According to r2SCAN, tetragonal Dy$_2$MgPd$_2$ (space group P4/mbm) has a bulk modulus B$_0$ of 83 GPa.

According to r²SCAN+rVV10, tetragonal GaSbO$_4$(1 1 0) surface (space group P$\bar{4}$2$_1$m) has a specific surface energy of 1.47 J/m2.

According to rev-vdW-DF2, rhombohedral SrSn$_2$Sb$_2$ (space group R$\bar{3}$m) has a calculated electronic band gap of 0.00 eV.

At the r2SCAN level, tetragonal Cs$_2$Li$_2$HfO$_4$(0 0 1) surface (space group P4$_2$/mcm) shows a specific surface energy of 0.06 J/m2.

At the self-consistent phonons (a learned potential corrected by r²SCAN+rVV10, on DFT's structure as the potential relaxed it when warm) level, La3Bi2Te3 (space group P4/nmm) (temperature: 300) shows a static ω$_{min}$ in the supercell (SCPH, r2SCAN-corrected ML potential, T = 300 K) of 9 cm-1, a lowest cell-doubling ω$_{static}$ (SCPH, 300 K, r2SCAN-corrected MLP) of 9 cm-1, a static frequency of the lowest Γ-point optical phonon at 300 K from SCPH with an r2SCAN-corrected potential of 19 cm-1, an anharmonicity measure σ including zero-point motion at 300 K from SCPH with an r2SCAN-corrected potential of 0.20, a volume at 300 K from SCPH with an r2SCAN-corrected machine-learned potential of 33.55 Å3/atom and a vibrational free energy at 300 K from SCPH with an r2SCAN-corrected potential of -67.5 meV per atom.

In the lab, YbF2 (Fm-3m) shows a density of 7.985 g/cm³ (cubic). At the r2SCAN level, fluorite-type YbF$_2$ shows a mass density of 8.22 g/cm³, an energy of cohesion of 5.29 eV per atom and an electronic DOS g(E$_F$) of 0.447 per eV per atom.

According to r2SCAN, tetragonal ScAlZr$_{12}$N$_{16}$ (space group P4/mmm) has a transparency bandwidth above the lowest plasmon energy of 0.04 eV, an energy width of the hyperbolic regime of 0.00 eV, a C* (CIE L*C*h) of 10, a L* of 42, an a* of 4 and a CIE b* of -8.

At the r²SCAN+rVV10 level, monoclinic KAl$_2$GeAs (space group P2$_1$/c) shows a mean atomic volume of 24.0 Å3/atom.

According to r2SCAN, monoclinic SnSi$_7$N$_{10}$ (space group P2$_1$/m) has a net magnetization of 0.00 μ_B/atom.

According to r²SCAN+rVV10, tetragonal Sr$_8$Sb$_4$SeS(0 0 1) surface (space group I$\bar{4}$) (remark: may be polar) has a specific surface energy of 0.72 J/m2.

According to HSE06+D3, orthorhombic Be$_3$I$_4$Br$_2$ (space group Pna2$_1$) has a mean atomic volume of 30.4 Å3/atom.

According to r²SCAN, for the best-conducting or the mean polarisation, tetragonal Mg$_2$Au (space group P4/nmm) has a lowest plasmon energy ħω_p (highest-conductivity or averaged polarization) of 9.61 eV.

According to r2SCAN, trigonal Hf$_2$O (space group P$\bar{3}$1m) has a ρ(300 K) of 35.2 micro-ohm cm.

According to r²SCAN+rVV10, rhombohedral CaBi$_2$Te$_4$ (space group R$\bar{3}$m) has a net magnetization of 0.00 μ_B/atom.

According to r2SCAN, SrPbLa2Ga2O8 (space group P2_1, monoclinic) has a heat of formation of -2.72 eV per atom.

At the AMSET without the carriers' screening of phonons (r²SCAN's bands fitted to HSE06's, with spin-orbit coupling) level, rhombohedral KBiTeSe (space group R3m) (temperature: 900, bands: hse06, carriers: holes, doping: 19) shows a hole mobility at 900 K (AMSET) of 1 cm² V⁻¹ s⁻¹, an AMSET hole mobility along the second-best axis at 900 K of 1 cm² V⁻¹ s⁻¹, a polar optical phonon (POP) fraction of intrinsic hole scattering at 900 K of 94 %, a hole POP scattering rate at 900 K (undoped crystal) of 790.2 per ps, a μ$_p$ from AMSET at 900 K and 10¹⁹ holes/cm³ of 1 cm² V⁻¹ s⁻¹ and a σ (p = 10¹⁹ cm⁻³, 900 K, AMSET) of 1 S/cm.

At the r2SCAN level, LiCaPbInSe4 (space group Imma) shows a net magnetization of 0.00 μ_B/atom.

At the HSE06 level, monoclinic Ga$_2$Se$_5$ (space group C2) shows a calculated minimum direct band gap of 2.38 eV, a mass density of 4.24 g/cm³ and a signed distance to the hull of all other phases (positive above) of 22 meV per atom.

At the r²SCAN+rVV10 level, Cu2Be13Te14 (space group R3m) shows a mean atomic volume of 22.3 Å3/atom.

At the r2SCAN level, orthorhombic Cs$_2$Se$_2$S (space group Pmc2$_1$) shows a bulk modulus B$_0$ of 13 GPa.

According to r²SCAN+rVV10, tetragonal Nb$_2$Ru$_4$CdSn (space group I4$_1$/amd) has a mass density of 10.85 g/cm³, a signed distance to the hull of all other phases (positive above) of -33 meV per atom and an energy of cohesion of 5.94 eV per atom.

According to r²SCAN+U, monoclinic Cu$_2$MoO$_4$ (space group P2/c) has a heat of formation of -1.31 eV per atom.

At the LDA level, tetragonal TiNb$_4$Al(1 0 2) surface (space group P4/mmm) shows a specific surface energy of 2.41 J/m2.

According to r2SCAN, orthorhombic Rh$_2$Zn (space group Immm) has a mass density of 10.97 g/cm³, a signed distance to the hull of all other phases (positive above) of 105 meV per atom, an energy of cohesion of 4.28 eV per atom and an electronic DOS g(E$_F$) of 0.99 per eV per atom.